Computed values

Formula; System; Functional; Mean d_Al-Al to the surface prior to the kick [Å]; Mean length of its O-Al bonds to the surface before the kick [Å]; Al-O bond length within the group before the kick [Å]; Q_Bader(group) before recoil [e]; net atomic charge from Bader analysis of the Al atom about to be kicked [e]; Average net atomic charge (Bader) per Al atom bonded to it before the recoil is applied [e]
O/Al(111) at a coverage of 1.2 atoms/nm²; recoil ejection of AlO from the surface, kick along the outward normal to the group AlO as a whole with ligands that it shared with its neighbours, which has 9 Al-Al and 2 O-Al bonds to the surface and whose Al lies 0.76 Å below the highest atom, 0.83 nm² cell at 0 K; r2SCAN meta-GGA; 2.86; 1.84; 1.84; -1.08; 0.69; 0.13